- Rh(CH₂CHCH₂)* → Rh* + CH₂CHCH₂* on the Rh(100) surface: r2SCAN+rVV10//rev-vdW-DF2 (remark: this method puts whole depositions too far uphill) energy of reaction with all species adsorbed separately -0.12 eV